DFT results

Calculations on AgPuF5 (C2/c) with r²SCAN shifted to the HSE06 gap yield an energy at which direct absorption first reaches 1 per micrometre of 2.94 eV, a calculated excess of the optical onset over the energy gap of 0.06 eV, an energy at which direct absorption first reaches 10 per micrometre of 3.18 eV, an optical absorption coefficient for vertical transitions at a wavelength of 589 nm of 0.00 per μm and an ideal solar conversion efficiency of a 0.5 micron thick PV cell without phonon-assisted absorption of 5.3 %. With r²SCAN shifted to the HSE06 gap + SOC, we obtain for alpha-PbF2 an energy at which direct absorption first reaches 1 per micrometre of 5.45 eV, a calculated excess of the optical onset over the energy gap of 0.26 eV, an energy at which direct absorption first reaches 10 per micrometre of 5.57 eV, an optical absorption coefficient for vertical transitions at a wavelength of 589 nm of 0.00 per μm and an ideal solar conversion efficiency of a 0.5 micron thick PV cell without phonon-assisted absorption of 0.0 %. With r²SCAN shifted to the HSE06 gap, we obtain for Ag2TiSiO5 (P4/nmm) an energy at which direct absorption first reaches 1 per micrometre of 3.97 eV, a calculated excess of the optical onset over the energy gap of 0.93 eV, an energy at which direct absorption first reaches 10 per micrometre of 4.67 eV, an optical absorption coefficient for vertical transitions at a wavelength of 589 nm of 0.00 per μm and an ideal solar conversion efficiency of a 0.5 micron thick PV cell without phonon-assisted absorption of 0.0 %. Calculations on PbPaCl6 (P-31c) with r²SCAN+rVV10 shifted to the HSE06 gap yield an energy at which direct absorption first reaches 1 per micrometre of 4.16 eV, a calculated excess of the optical onset over the energy gap of 1.00 eV, an energy at which direct absorption first reaches 10 per micrometre of 5.92 eV, an optical absorption coefficient for vertical transitions at a wavelength of 589 nm of 0.00 per μm and an ideal solar conversion efficiency of a 0.5 micron thick PV cell without phonon-assisted absorption of 0.5 %.